Crystal; Case; Method; Remark; Energy of molecular adsorption, with negative values meaning bound [eV]
clean W(110) surface; "bis(ethylcyclopentadienyl)ruthenium adsorbed on a full inhibitor layer of pyridine (bound by pyridine → C5H4N* + ½ H2; 4.7 per nm²), slab cell with a surface area of 1.48 nm²"; optB88-vdW//r2SCAN+rVV10; not checked against measurements; -0.89
amorphous SiO2 with 4.1 OH per nm²; "Hf(NO3)4 adsorbed on a full inhibitor layer of bis(dimethylamino)dimethylsilane (bound by SiMe2(NMe2)2 + H* → SiC4H12N* + C2H7N; 2.1 per nm²), less one molecule per cell,, 1.45 nm² cell"; HSE06-D3(BJ)//r2SCAN+rVV10; "not checked against measurements; one patch of a glass that a learned potential made; the reference layer relaxed to a lower form; the slab has a lower form"; -0.81
bare Ru(0001); "tetrakis(ethylmethylamido)hafnium adsorbed on a full inhibitor layer of trimethoxy(propyl)silane (bound by Si(nPr)(OMe)3 → SiC6H15O3* + ½ H2; 1.9 per nm²), less one molecule per cell,, 1.57 nm² cell"; r2SCAN+rVV10; "not checked against measurements; the inhibitors move aside, over an unknown barrier"; -2.30
clean Mo(110) surface; "Mo(C6H6)2 adsorbed on a full inhibitor layer of bis(dimethylamino)dimethylsilane (bound by SiMe2(NMe2)2 → SiC6H17N2* + ½ H2; 2.0 per nm²), less one molecule per cell,, slab cell with a surface area of 1.54 nm²"; r2SCAN+rVV10; "not checked against measurements; a structure isn't fully relaxed; its electronic state is in doubt; the inhibitors move aside, over an unknown barrier"; -2.60
amorphous Si3N4 with 4.3 NH2 and 4.3 NH per nm², carrying the product of Ru(dmbd)(CO)3 → Ru(dmbd)(CO)2* + CO; H2 adsorbed, slab cell with a surface area of 1.16 nm²; HSE06-D3(BJ)//r2SCAN+rVV10; "not checked against measurements; one patch of a glass that a learned potential made; the slab has a lower form"; -0.09
OH-terminated amorphous HfO2 (6.7 OH nm⁻²); pivalic acid adsorbed, slab cell with a surface area of 1.19 nm²; r2SCAN+rVV10; "not checked against measurements; one patch of a glass that a learned potential made"; -1.57
OH-terminated amorphous Al2O3 (7.2 OH nm⁻²); "tetrakis(dimethylamido)hafnium adsorbed on a full inhibitor layer of butylphosphonic acid (bound by BuPO3H2 + OH* → PC4H10O3* + H2O; 5.4 per nm²), less one molecule per cell,, slab cell with a surface area of 1.11 nm²"; r2SCAN+rVV10; "not checked against measurements; one patch of a glass that a learned potential made; the reference layer relaxed to a lower form; the slab has a lower form"; -0.91
clean Cu(111) surface; "dichlorobis(cyclopentadienyl)hafnium adsorbed on a full inhibitor layer of butanethiol (bound by BuSH → C4H9S* + ½ H2; 6.1 per nm²), slab cell with a surface area of 1.48 nm²"; rev-vdW-DF2//r2SCAN+rVV10; not checked against measurements; -0.43
bare (100) face of TiN; "MoO2Cl2 adsorbed on a full inhibitor layer of butyltrihydroxysilane (bound by Si(nBu)(OH)3 → SiC4H11O3* + ½ H2; 5.6 per nm²), less one molecule per cell,, slab cell with a surface area of 1.78 nm²"; r2SCAN+rVV10; "not checked against measurements; includes a rearrangement of the surface; it binds more strongly between the inhibitors"; -1.18
OH-terminated amorphous TiO2 (4.1 OH nm⁻²); "tetrakis(dimethylamido)hafnium adsorbed on a full inhibitor layer of ethanol (bound by EtOH + OH* → C2H5O* + H2O; 4.1 per nm²), slab cell with a surface area of 1.46 nm²"; r2SCAN+rVV10; "not checked against measurements; one patch of a glass that a learned potential made"; -1.70
H-passivated Si(100)-2×1 with each dimer atom bonded to one H; aniline adsorbed, slab cell with a surface area of 1.18 nm²; ωB97M-V//r2SCAN+rVV10; not checked against measurements; -0.46